| Crystal | Method | Remark | Molar reaction enthalpy at 298 K [kJ mol⁻¹] |
|---|---|---|---|
| gas-phase reaction CH2CHCHO → CH2CH + HCO | optB88-vdW//PBE0-D3(BJ) | not checked against measurements | 390.1 |